DFT results

1. a free-standing (111) film of 5 cation layers cut from monoclinic (P21/c) Hf0.5Zr0.5O2, Hf and Zr in alternate planes, with 4 × (O replaced by 2 F) on each face per 49 Å² cell: PBEsol on r2SCAN+rVV10 geometries (remark: not checked against measurements) magnitude of the difference between its faces' vacuum levels 0.01 eV